Computed values

crystal & system & theory & remark & result \\
\hline
dissociation of adsorbed O$_{3}$ into adsorbed O$_{2}$ and O on O-precovered Rh(111) (6.0 O atoms per nm²) & 1.01 nm² cell & harmonic transition-state theory on r2SCAN+rVV10//rev-vdW-DF2 & the same calculation in rev-vdW-DF2 missed its lab check on clean surfaces' barriers; the slab's lower magnetic state isn't used & log10 of the backward rate constant in s⁻¹ (300 °C, per site at unit coverages) -7.1; log10 of the reaction probability per collision from the gas (300 °C, if the layer doesn't block it) 0.0 \\
SiCl2SiCl3* → SiCl3* + SiCl2* on Co/Si-terminated CoSi(100) & - & harmonic transition-state theory on optB88-vdW//rev-vdW-DF2 & the same calculation in rev-vdW-DF2 missed its lab check on barriers; the saddle has no imaginary mode on a rigid slab; the barrier may be far too high, as the path may not begin at the reactant's lowest pose & log10 of the backward rate constant in s⁻¹ (300 °C, per site at unit coverages) 7.2 \\
loss of one I atom from adsorbed SiI$_{3}$N(CH$_{3}$)$_{2}$ to the surface, forming SiI$_{2}$N(CH$_{3}$)$_{2}$* and I*, on Si-terminated NbSi$_{2}$(10$\bar{1}$2) & - & harmonic transition-state theory on RPBE//rev-vdW-DF2 & further bonds break past the saddle & log10 of the backward rate constant in s⁻¹ (300 °C, per site at unit coverages) -2.0; log10 of the reaction probability per collision from the gas (300 °C) -13.0 \\
surface reaction MoF$_{5}$(ads) + AlH$_{3}$F(ads) → MoHF$_{5}$(ads) + AlH$_{2}$F(ads) on Mo(110) & - & harmonic transition-state theory on RPBE//rev-vdW-DF2 & only an estimate, as no saddle converged; a reactant or product has no intact minimum & log10 of the backward rate constant in s⁻¹ (300 °C, per site at unit coverages) -1.9 \\
reaction NH* + O* → OH* + N* on Si-terminated MnP-type RhSi(011) (axes b < a < c) & - & harmonic transition-state theory on optB88-vdW//rev-vdW-DF2 & the same calculation in rev-vdW-DF2 missed its lab check on barriers & log10 of the backward rate constant in s⁻¹ (300 °C, per site at unit coverages) 8.5 \\
surface reaction AlH(CH$_{3}$)$_{2}$Br(a) → AlH(CH$_{3}$)Br(a) + CH$_{3}$(a) over Al-terminated TiAl(110) (γ phase) & - & harmonic transition-state theory on rev-vdW-DF2 & this method missed its lab check on barriers; further bonds break past the saddle & log10 of the backward rate constant in s⁻¹ (300 °C, per site at unit coverages) 8.8 \\
TaBr$_{5}$* + AlI$_{3}$* → AlBrI$_{3}$* + TaBr$_{4}$* on Al$_{3}$Ta(110) (Al termination) & - & harmonic transition-state theory on RPBE//rev-vdW-DF2 & a bond is so stretched that an adsorbate may be little more than its pieces; further bonds break past the saddle & log10 of the backward rate constant in s⁻¹ (300 °C, per site at unit coverages) -0.7 \\
dissociation of adsorbed SiBrI$_{2}$ into SiI$_{2}$* and Br* on Si-terminated t-WSi$_{2}$(112) (tetragonal) & - & harmonic transition-state theory on r2SCAN+rVV10//rev-vdW-DF2 & the same calculation in rev-vdW-DF2 missed its lab check on barriers; a pose with a barely broken bond is lower; the saddle has no imaginary mode on a rigid slab & log10 of the backward rate constant in s⁻¹ (300 °C, per site at unit coverages) 6.0 \\
reaction Ni(iPr-dad)2* → Ni(CH3CH(CH3)NCHCHNC(CH3)CH3)(iPr-dad)* + H* on Ni/Si-terminated NiSi(111) precovered with 13.0 Si per nm² & 1.54 nm² cell, iPr-dad: 1,4-diisopropyl-1,4-diazabutadiene & harmonic transition-state theory on optB88-vdW//rev-vdW-DF2 & the same calculation in rev-vdW-DF2 missed its lab check on clean surfaces' barriers; the surface itself rearranges; the search may have missed a lower arrangement of the layer & log10 of the backward rate constant in s⁻¹ (300 °C, per site at unit coverages) -8.8 \\
reaction Al(CH3CH(CH2)CH3)2(CH2CHCH2)* → Al(CH3CH(CH2)CH3)(CH2CHCH2)* + CH3CH(CH2)CH3* on Al/Co-terminated CoAl(110) & - & harmonic transition-state theory on r2SCAN+rVV10//rev-vdW-DF2 & the same calculation in rev-vdW-DF2 missed its lab check on barriers; the slab's lower magnetic state isn't used & log10 of the backward rate constant in s⁻¹ (300 °C, per site at unit coverages) 5.3; log10 of the reaction probability per collision from the gas (300 °C) 0.0 \\
CH$_{2}$NH$_{2}$* decomposition to CH$_{2}$NH* + H* over Mo/N-terminated β-Mo$_{2}$N(001) & - & harmonic transition-state theory on optB88-vdW//rev-vdW-DF2 & the same calculation in rev-vdW-DF2 missed its lab check on barriers & log10 of the backward rate constant in s⁻¹ (300 °C, per site at unit coverages) -0.4 \\
reaction Ti(N(CH3)2)* + H* → Ti* + HN(CH3)2* on Al-terminated Al3Ti(110) & - & harmonic transition-state theory on r2SCAN+rVV10//rev-vdW-DF2 & the same calculation in rev-vdW-DF2 missed its lab check on barriers; may include the slab's own magnetism & log10 of the backward rate constant in s⁻¹ (300 °C, per site at unit coverages) 5.6 \\